DFT results

Crystal & System & Theory & Remark & Result \\
\hline
reaction Ni(CH2CHCH2)(Cp)* → Ni(cyclo[CCHCHCHCH])(CH2CHCH2)* + H* on Ni(111) & - & harmonic transition-state theory on rev-vdW-DF2 & this method missed its lab check on barriers; an adsorbate's ring lies on the surface, and has nearly left its metal & log10 of the site-normalized backward rate constant in s⁻¹ at unit coverages, 300 °C -6.0 \\
transfer of the cyclo-CCHCHCHCHCH ligand from the W adatom of W(cyclo-CCHCHCHCHCH)* to the W(110) surface & - & harmonic transition-state theory on optB88-vdW//rev-vdW-DF2 & the same calculation in rev-vdW-DF2 missed its lab check on barriers & log10 of the site-normalized backward rate constant in s⁻¹ at unit coverages, 300 °C 9.7 \\
the reaction Ru(C2H4)Cp(CO)2* → RuCp(CO)2* + C2H4* on Ru(0001) & - & harmonic transition-state theory on rev-vdW-DF2 & this method missed its lab check on barriers; the path may rise further; only an estimate, as no saddle converged & log10 of the site-normalized backward rate constant in s⁻¹ at unit coverages, 300 °C 7.0 \\
the reaction CHC* → C2* + H* on Si/Ti-terminated Ti5Si3(0001) & - & harmonic transition-state theory on RPBE//rev-vdW-DF2 & the program warned about an electronic state; an adsorbed atom has sunk below the surface & log10 of the site-normalized backward rate constant in s⁻¹ at unit coverages, 300 °C -7.5 \\
the reaction Si2H6* → 2 SiH3* on Co/Si-terminated CoSi(100) precovered with 2.6 acac per nm² & 1.56 nm² cell, acac: acetylacetonate & harmonic transition-state theory on RPBE//rev-vdW-DF2 & the barrier may be too high, as the path starts above the reactants' lowest state & log10 of the site-normalized backward rate constant in s⁻¹ at unit coverages, 300 °C 8.0; decadic logarithm of the reactive sticking coefficient at 300 °C in the absence of blocking by the layer -13.6 \\
reaction Al(CH3CH(CH2)CH3)2(Cp)* → Al(CH3CH(CH2)CH3)(Cp)* + CH3CH(CH2)CH3* on Al/Cu-terminated θ-CuAl2(101) & - & harmonic transition-state theory on RPBE//rev-vdW-DF2 & - & log10 of the site-normalized backward rate constant in s⁻¹ at unit coverages, 300 °C 4.0; log10 of the reactive sticking coefficient at 300 °C -14.2 \\
the reaction Zn(Me-amd)(C2H5)* → Zn(C2H5)* + Me-amd* on Co(0001) & Me-amd: N,N'-dimethylacetamidinate & harmonic transition-state theory on RPBE//rev-vdW-DF2 & no saddle, as the path falls straight to the products; a reactant or product has no intact minimum & log10 of the site-normalized backward rate constant in s⁻¹ at unit coverages, 300 °C 1.0 \\
reaction Mo(C6H6)2* + O* → Mo(C6H6)* + cyclo[CH(O)CHCHCHCHCH]* on Mo(110) & - & harmonic transition-state theory on r2SCAN+rVV10//rev-vdW-DF2 & the same calculation in rev-vdW-DF2 missed its lab check on barriers; an adsorbate's ring lies on the surface, and has nearly left its metal; the path may rise further; only an estimate, as no saddle converged & log10 of the site-normalized backward rate constant in s⁻¹ at unit coverages, 300 °C -12.3 \\
the reaction Si3H8* → SiH3SiH2* + SiH3* on Ni/Si-terminated NiSi(111) precovered with 2.6 PF3 per nm² & 1.16 nm² cell & harmonic transition-state theory on rev-vdW-DF2 & this method missed its lab check on clean surfaces' barriers; the layer rearranges into a higher form than its reference, and a lower one may exist; a lower path, on which other bonds change too, may exist & log10 of the site-normalized backward rate constant in s⁻¹ at unit coverages, 300 °C -8.1; decadic logarithm of the reactive sticking coefficient at 300 °C in the absence of blocking by the layer -10.7 \\
reaction RhO(EtCp)* → RhO* + (EtCp)* on Rh(100) & - & harmonic transition-state theory on RPBE//rev-vdW-DF2 & further bonds break past the saddle & log10 of the site-normalized backward rate constant in s⁻¹ at unit coverages, 300 °C 4.2 \\
the reaction SiHCl3* → SiHCl2* + Cl* on Si-terminated IrSi(011) (axes b < a < c) precovered with 2.5 CH2CHCH2 per nm² & 1.57 nm² cell & harmonic transition-state theory on RPBE//rev-vdW-DF2 & the barrier may be too high, as the path starts above the reactants' lowest state; the layer rearranges into a higher form than its reference, and a lower one may exist; the saddle is mainly another motion than the bond's breaking; further bonds break past the saddle & log10 of the site-normalized backward rate constant in s⁻¹ at unit coverages, 300 °C 1.1; decadic logarithm of the reactive sticking coefficient at 300 °C in the absence of blocking by the layer -17.2 \\
the reaction SiHCl3* → SiHCl2* + Cl* on Si-terminated tetragonal MoSi2(112) precovered with 1.8 C6H6 per nm² & 1.65 nm² cell & harmonic transition-state theory on RPBE//rev-vdW-DF2 & an adsorbed state may be short-lived; a lower path may have been missed; the saddle is mainly another motion than the bond's breaking & log10 of the site-normalized backward rate constant in s⁻¹ at unit coverages, 300 °C 0.2 \\
reaction Si2H6* + Cl* → SiH3SiH2* + HCl* on Si-terminated MnP-type RhSi(011) (axes b < a < c) precovered with 8.8 Cl per nm² & surface cell area 1.58 nm² & harmonic transition-state theory on optB88-vdW//rev-vdW-DF2 & the same calculation in rev-vdW-DF2 missed its lab check on clean surfaces' barriers; an adsorbed state may be short-lived; DFT didn't follow the whole path & log10 of the site-normalized backward rate constant in s⁻¹ at unit coverages, 300 °C 4.0 \\
the reaction TiCp(NH)Cl3* → TiCpCl3* + NH* on N/Ti-terminated TiN(100) & - & harmonic transition-state theory on rev-vdW-DF2 & this method missed its lab check on barriers; an adsorbed state has a lower form, perhaps behind a barrier & log10 of the site-normalized backward rate constant in s⁻¹ at unit coverages, 300 °C 7.1 \\
reaction Ir(Cp)* → Ir(cyclo[CCHCHCHCH])* + H* on Ir(111) & - & harmonic transition-state theory on rev-vdW-DF2 & this method missed its lab check on barriers; an adsorbate's ring lies on the surface, and has nearly left its metal & log10 of the site-normalized backward rate constant in s⁻¹ at unit coverages, 300 °C 6.3 \\
SiHCl$_3$(ads) → SiHCl$_2$(ads) + Cl(ads) on WSi$_2$(112) (tetragonal, Si termination, Br precoverage 6.4 nm⁻²) & surface cell area 1.24 nm² & harmonic transition-state theory on RPBE//rev-vdW-DF2 & the surface itself rearranges; the layer rearranges into a higher form than its reference, and a lower one may exist; the layer has a lower arrangement that the search missed; the barrier may be too high, as the path starts above the reactants' lowest state & log10 of the site-normalized backward rate constant in s⁻¹ at unit coverages, 300 °C -1.6 \\
reaction Rh(CH$_2$CHCH$_2$)(CO)* → Rh(CO)* + CH$_2$CHCH$_2$* on Al/Rh-terminated RhAl(110) precovered with 4.9 AlCl per nm² & surface cell area 1.01 nm² & harmonic transition-state theory on r2SCAN+rVV10//rev-vdW-DF2 & the same calculation in rev-vdW-DF2 missed its lab check on clean surfaces' barriers & log10 of the site-normalized backward rate constant in s⁻¹ at unit coverages, 300 °C 3.7 \\
elementary step MoOCl$_3$* → MoOCl$_2$* + Cl* on the Si-terminated (110) surface of Mo$_3$Si at a preadsorbed Si coverage of 17.7 nm⁻² & surface cell area 1.35 nm² & harmonic transition-state theory on r2SCAN+rVV10//rev-vdW-DF2 & the same calculation in rev-vdW-DF2 missed its lab check on clean surfaces' barriers; the surface itself rearranges; the layer rearranges into a higher form than its reference, and a lower one may exist; the search may have missed a lower arrangement of the layer; only an estimate, as no saddle converged & log10 of the site-normalized backward rate constant in s⁻¹ at unit coverages, 300 °C 5.7; log10 of the reactive sticking coefficient at 300 °C 0.0 \\
the reaction Si3H8* + Cl* → SiH3SiH2SiH2* + HCl* on Ni-terminated δ-Ni2Si(100) (axes b < a < c) precovered with 5.7 Cl per nm² & 1.05 nm² cell & harmonic transition-state theory on r2SCAN+rVV10//rev-vdW-DF2 & the same calculation in rev-vdW-DF2 missed its lab check on clean surfaces' barriers; an adsorbed state may be short-lived; an adsorbate has partly split; the barrier may be too high, as the path starts above the reactants' lowest state; the layer rearranges into a higher form than its reference, and a lower one may exist; close to its periodic image, so may depend on the cell's size & log10 of the site-normalized backward rate constant in s⁻¹ at unit coverages, 300 °C -2.5 \\
the reaction SiH3Cl* → SiH3* + Cl* on Si-terminated NbSi2(10-12) precovered with 5.2 I per nm² & 1.53 nm² cell & harmonic transition-state theory on r2SCAN+rVV10//rev-vdW-DF2 & the same calculation in rev-vdW-DF2 missed its lab check on clean surfaces' barriers; the layer rearranges into a higher form than its reference, and a lower one may exist; an adsorbed state may be short-lived; the saddle has no imaginary mode on a rigid slab; the surface itself rearranges & log10 of the site-normalized backward rate constant in s⁻¹ at unit coverages, 300 °C 3.3 \\
reaction CO* → C* + O* on Al-terminated RuAl(100) precovered with 11.2 CO per nm² & surface cell area 1.07 nm² & harmonic transition-state theory on r2SCAN+rVV10//rev-vdW-DF2 & the same calculation in rev-vdW-DF2 missed its lab check on clean surfaces' barriers; an adsorbed state may be short-lived; the layer rearranges into a higher form than its reference, and a lower one may exist; the surface itself rearranges & log10 of the site-normalized backward rate constant in s⁻¹ at unit coverages, 300 °C -1.2 \\
reaction C6H6* → cyclo[CCHCHCHCHCH]* + H* on Ru/Si-terminated CsCl-type RuSi(110) precovered with 14.4 Si per nm² & surface cell area 0.97 nm² & harmonic transition-state theory on rev-vdW-DF2 & this method missed its lab check on clean surfaces' barriers; the surface itself rearranges & log10 of the site-normalized backward rate constant in s⁻¹ at unit coverages, 300 °C 1.2 \\
reaction TiCp2* → Ti(Cp)* + (Cp)* on Si-terminated TiSi(210) (axes b < c < a) & - & harmonic transition-state theory on rev-vdW-DF2 & this method missed its lab check on barriers; DFT didn't follow the whole path & log10 of the site-normalized backward rate constant in s⁻¹ at unit coverages, 300 °C 4.5 \\
Ta(CH$_3$O)$_4$(NH$_2$)* → Ta(CH$_3$O)$_3$(NH$_2$)* + CH$_3$O* on the N-terminated ε-TaN(10$\bar{1}$1) surface & - & harmonic transition-state theory on optB88-vdW//rev-vdW-DF2 & the same calculation in rev-vdW-DF2 missed its lab check on barriers & log10 of the site-normalized backward rate constant in s⁻¹ at unit coverages, 300 °C 0.4 \\